PrAsTe in Pnma by PBEsol => formation enthalpy -1.19 eV atom⁻¹
CuHg$_{2}$GaTe$_{2}$S$_{2}$ in C2, monoclinic by LAK (remark: doubtful: it includes the strain energy of another functional's geometry) => formation enthalpy -0.28 eV atom⁻¹
GeSeTe in P3m1, trigonal, two-dimensional (2D) nanosheet, thickness 1 layer by MACE-MPA-0 (machine-learned potential) (remark: doubtful: it includes the strain energy of another functional's geometry) => formation enthalpy -0.04 eV atom⁻¹
Hf$_{2}$ZrS$_{4}$Se$_{2}$ in Cm, monoclinic, two-dimensional (2D) nanosheet, thickness 1 layer by PET-OMat-S+D3(BJ) (machine-learned potential) => formation enthalpy -1.48 eV atom⁻¹
LaAg$_{3}$Al in I4mm, tetragonal by r2SCAN+SOC (remark: doubtful: it includes the strain energy of another functional's geometry) => formation enthalpy -0.25 eV atom⁻¹
SrGe$_{2}$P$_{2}$ in R$\bar{3}$m, rhombohedral by rVV10 => formation enthalpy -0.47 eV atom⁻¹
GdSeO$_{3}$Cl in Pnma, orthorhombic by PBEsol => formation enthalpy -2.07 eV atom⁻¹
Co5GeSi4 in P4/m by HSE06 (remark: doubtful: it includes the strain energy of another functional's geometry) => formation enthalpy -0.05 eV atom⁻¹